Computed values

the reaction Ru(CH2CHCHCH2)(PhEt)* → Ru(cyclo[C(CHCH3)CHCHCHCHCH])(CH2CHCHCH2)* + H* on Ru(0001) precovered with 7.5 O per nm², 1.59 nm² cell, PhEt: ethylbenzene | optB88-vdW//rev-vdW-DF2 (remark: the same calculation in rev-vdW-DF2 missed its lab check on clean surfaces' barriers) | saddle-point energy with respect to the gaseous reactant: -2.00 eV | change in apparent activation energy relative to the clean surface, both measured from the gas phase: 0.74 eV
reaction Cu(hfac)(cod)* → Cu(CF3C(O)CC(CF3)O)(cod)* + H* on Al-terminated θ-CuAl2(001) precovered with 3.8 C2H5 per nm², 1.83 nm² cell, cod: 1,5-cyclooctadiene, hfac: hexafluoroacetylacetonate | optB88-vdW//rev-vdW-DF2 (remark: the same calculation in rev-vdW-DF2 missed its lab check on clean surfaces' barriers; the surface itself rearranges; the layer rearranges into a higher form than its reference, and a lower one may exist) | saddle-point energy with respect to the gaseous reactant: -0.25 eV
Rh(hfac)(CO)2* → Rh(hfac)(CO)* + CO* on Rh(211) + 5.6 Al/nm², 1.78 nm² cell, hfac: hexafluoroacetylacetonate | r2SCAN+rVV10//rev-vdW-DF2 (remark: the same calculation in rev-vdW-DF2 missed its lab check on clean surfaces' barriers; the slab's lower magnetic state isn't used) | saddle-point energy with respect to the gaseous reactant: -5.92 eV
Ir(CH2CHCH2)(CO)3(ads) → Ir(CH2CHCH)(CO)3(ads) + H(ads) on Ir(111) at a CH2CHCH2 precoverage of 3.1 nm⁻², in-plane cell area 1.61 nm² | rev-vdW-DF2 (remark: this method missed its lab check on clean surfaces' barriers; the barrier may be far too high, as the path may not begin at the reactant's lowest pose) | saddle-point energy with respect to the gaseous reactant: -2.26 eV